First-principles data

[DFT (LDA)] orthorhombic MoW2Si6 (001) in C222, 6.6 Å film: electron work function = 4.58 eV
[DFT-PBE] beta-AuSe (010), 5.6 Å film: electron work function = 4.38 eV